ordered InSe₀.₅S₀.₅, two-dimensional structure, bilayer, one layer rotated by 180°, S directly above Se by PBEsol+D3(BJ) (remark: doubtful) -> electron affinity 4.27 eV
tungsten sulfide WS₂, two-dimensional structure by r2SCAN -> electron affinity 3.97 eV
tin sulfide SnS₂, two-dimensional structure, bilayer, 0° twist, S atop Sn by LDA -> electron affinity 5.72 eV
tungsten telluride WTe₂, two-dimensional structure, 180°-twisted bilayer, Te-on-Te stacking by HSE06 -> electron affinity 3.40 eV
Sc₂SeTe₂, two-dimensional structure, bilayer, 0° twist, Te atop Sc by HSE03 (remark: doubtful) -> electron affinity 4.61 eV
SnSiCS, two-dimensional structure by PBEsol (remark: doubtful) -> electron affinity 3.64 eV
MoTe2, sheet, two layers, parallel, Te over a hollow by rev-vdW-DF2 (remark: doubtful) -> electron affinity 4.02 eV
MoSeTe, two-dimensional structure, bilayer, one layer rotated by 180°, Se directly above Te by PBE+D3(BJ) (remark: doubtful) -> electron affinity 3.40 eV
gallium selenide GaSe, two-dimensional structure by HSE06 -> electron affinity 3.42 eV
WSeTe, sheet, two layers, turned 180°, Se over Te by r2SCAN (remark: doubtful) -> electron affinity 3.18 eV
WSTe, two-dimensional structure, bilayer, one layer rotated by 180°, S directly above Te by LDA (remark: doubtful) -> electron affinity 3.33 eV
molybdenum selenide MoSe₂, two-dimensional structure by HSE06 -> electron affinity 3.60 eV
CdCl2, sheet by rev-vdW-DF2 -> electron affinity 4.34 eV
zirconium sulfide ZrS₂, two-dimensional structure, 180°-twisted bilayer, S-on-S stacking by optB88-vdW -> electron affinity 5.79 eV
WSSe, sheet, two layers, parallel, Se over S by LDA+SOC (remark: doubtful) -> electron affinity 5.01 eV
VPO3, sheet by PBE+D3(BJ) (remark: doubtful: a missing or small moment may come from starting with too little spin, or none) -> electron affinity 4.85 eV